| compound | symmetry | case | method | result |
|---|---|---|---|---|
| Al2Te5 | I4/m | - | r²SCAN+rVV10 | ΔE_f -0.39 eV per atom |
| Mn2InO4 | Imma | - | r²SCAN+rVV10 | magnetic moment per atom 0.00 Bohr magnetons per atom |
| MnZr2Cl6 | P3m1 | - | r²SCAN+U | average volume per atom 22.9 Å^3/atom |
| Li3Ba2Mg | P6_3/mmc | - | LDA | ΔE_f -0.03 eV per atom |
| FeMoO4 (ferrous molybdate) | I4_1md | - | r²SCAN+U | highest magnetic moment on any atom 3.97 μB; min(E_non-FM) − E_FM -105 meV per magnetic atom |
| KBa2GaSe4 | I-42m | start: HSE06 | derived from G0W0 from HSE06 | ΔE_g (G₀W₀ − HSE06) 0.76 eV |
| Ac3BiFe4O12 | Pm | - | r²SCAN linear response, mean field | T_N^MFA (linear response) 945 K |
| NaAg(CO3)2 | I4/mmm | - | r2SCAN | density 2.06 g/cm³; E_compound − E_competing phases 75 meV atom⁻¹; cohesive energy E_c 4.78 eV per atom |